Computed values

## the reaction Co(Cp)* → Co(cyclo[CCHCHCHCH])* + H* on Co/Si-terminated CoSi(100) precovered with 13.7 Si per nm², 1.17 nm² cell
RPBE//rev-vdW-DF2 results
remark: the surface itself rearranges; the layer rearranges into a higher form than its reference, and a lower one may exist
activation barrier from the adsorbed reactant: 2.03 eV